Computed values

HCOOH* → COOH* + H* on Ru(0001) at a precoverage of 1.3 COD per nm², 1.59 nm² cell, cod: 1,5-cyclooctadiene
functional: optB88-vdW//rev-vdW-DF2
remark: the same calculation in rev-vdW-DF2 missed its lab check on clean surfaces' barriers
activation barrier relative to the adsorbed reactant: 0.41 eV
E_a,rev (from separately adsorbed products): 1.29 eV

reaction Mo(CH2CHCH2)Cp(CO)2* → Mo(CH2CHCH2)(CO)2* + (Cp)* on Mo(110) precovered with 4.6 O per nm², in-plane cell area 1.75 nm²
functional: rev-vdW-DF2
remark: this method missed its lab check on clean surfaces' barriers; the barrier may be too high, as the path starts above the reactants' lowest state; DFT didn't follow the whole path
activation barrier relative to the adsorbed reactant: 2.22 eV

CH3CH2I* → CH3CHI* + H* on Cp-precovered Rh(111) (1.9 Cp/nm²), in-plane cell area 1.57 nm²
functional: optB88-vdW//rev-vdW-DF2
remark: the same calculation in rev-vdW-DF2 missed its lab check on clean surfaces' barriers; only an estimate, as no saddle converged; a reactant or product has no intact minimum; further bonds break past the saddle
activation barrier relative to the adsorbed reactant: 0.45 eV

elementary step Ir(cyclo[CH2CH2CHCHCH2CHCHCH])(MeCp)(ads) → Ir(MeCp)(ads) + cyclo[CH2CH2CHCHCH2CHCHCH](ads) on Ir(100)
functional: RPBE//rev-vdW-DF2
remark: an adsorbate's ring lies on the surface, and has nearly left its metal; close to its periodic image, so may depend on the cell's size; DFT didn't follow the whole path
activation barrier relative to the adsorbed reactant: 1.12 eV

reaction NiCp(NO)* → Ni(Cp)* + NO* on Ni/Si-terminated NiSi(111) precovered with 1.9 (Cp) per nm², in-plane cell area 1.54 nm²
functional: RPBE//rev-vdW-DF2
activation barrier relative to the adsorbed reactant: 0.29 eV
E_TS − E(gas-phase reactant): -0.72 eV

Al(CH3)2F(ads) → Al(CH3)2(ads) + F(ads) on Al-terminated NiAl(100)
functional: r²SCAN+rVV10//rev-vdW-DF2
remark: the same calculation in rev-vdW-DF2 missed its lab check
activation barrier relative to the adsorbed reactant: 0.57 eV
E_TS − E(gas-phase reactant): -1.43 eV

CH3NH2* → CH3NH* + H* on the Al-terminated D0₂₃ ZrAl3(110) surface
functional: rev-vdW-DF2
remark: this method missed its lab check; a stray imaginary mode, so a lower structure may lie near
activation barrier relative to the adsorbed reactant: 1.09 eV
E_TS − E(gas-phase reactant): -0.05 eV